## (010)-oriented Ni3RhSi2 surface (space group Pmc2_1, no. 26), film thickness 6.9 Å
HSE06 results
remark: doubtful
work function: 4.62 eV

## Rh2B, (001) film, about 8 Å thick, with Ru for the outermost Rh
optB88-vdW results
work function: 5.39 eV